First-principles data

formula, space group, system, method, remark, result
Ba2Pd4AuSn3, P-4m2, "Si substituting for Sn (5-fold site), 8.33% Si", HSE06, -, DOS within ~0.4 eV of E_F 0.417 states/eV per atom
Au5Hg2Pd2, C2/m, -, r2SCAN, -, DOS within ~0.4 eV of E_F 0.320 states/eV per atom
La6RhSn2, P31m, -, optPBE-vdW, -, DOS within ~0.4 eV of E_F 1.307 states/eV per atom
Cu2GeS3, Imm2, "Zn dopant on a Cu site (Zn_Cu), 1/10 substitution", HSEsol, -, DOS within ~0.4 eV of E_F 0.089 states/eV per atom
Mo3TaW8, C2/m, "neutral Ta-on-Mo antisite (Ta_Mo) (next to 2 Mo and 6 W), periodic cell with 36 atoms", r2SCAN, -, DOS within ~0.4 eV of E_F 0.424 states/eV per atom
Mg4N8Nb3Zr, R-3m, "neutral N vacancy defect (Vac_N) (next to 3 Mg, 2 Nb and 1 Zr), periodic cell with 32 atoms", r2SCAN, -, DOS within ~0.4 eV of E_F 0.282 states/eV per atom
Al5Ba3, P63/mmc, "Ge dopant on an Al site (Ge_Al) (3-fold site), 1/20 substitution", HSE03, -, DOS within ~0.4 eV of E_F 0.369 states/eV per atom
TiCuAl, I4mm, "Zn substituting for Cu, 1 in 9", HSE06, -, DOS within ~0.4 eV of E_F 0.447 states/eV per atom
Te2Y, P4/nmm, "neutral N interstitial (N_i), periodic cell with 24 atoms", PBEsol, doubtful, DOS within ~0.4 eV of E_F 0.394 states/eV per atom
As8Hf2Ni3Zr2, P-4m2, "Si dopant on an As site (Si_As) (site 3 of 4), 12.5% Si-doped", mBEEF, -, DOS within ~0.4 eV of E_F 0.456 states/eV per atom
epsilon-NTi2, P42/mnm, "vanadium dopant on a Ti site, 12.5% V-doped", r2SCAN, -, DOS within ~0.4 eV of E_F 0.488 states/eV per atom
Mg2Pt9Ga, P4/mmm, "neutral Pt vacancy (site 3 of 4), 24-atom cell", r2SCAN, -, DOS within ~0.4 eV of E_F 0.708 states/eV per atom
ordered Sn0.125Ge0.75Si0.125, Cm, "Mn dopant on a Si site (Mn_Si), 1/4 substitution", PBEsol, -, DOS within ~0.4 eV of E_F 0.147 states/eV per atom; degree of spin polarisation around E_F -4.83 %; total magnetization of the cell 3.4 Bohr magnetons; maximum site-projected spin moment 3.251 Bohr magnetons
MgPtRh2, P4/mmm, -, HSE06, -, DOS within ~0.4 eV of E_F 0.477 states/eV per atom
Fe4AlSi3, P4/mmm, "neutral Fe vacancy, 32-atom cell", PBEsol, -, DOS within ~0.4 eV of E_F 0.622 states/eV per atom
Sr3Ti2RuO9, P-3m1, "Rb substituting for Sr (site 2 of 2), 1 in 6", HSE06, -, DOS within ~0.4 eV of E_F 0.076 states/eV per atom; degree of spin polarisation around E_F -99.90 %; total magnetization of the cell 5 Bohr magnetons; maximum site-projected spin moment 1.737 Bohr magnetons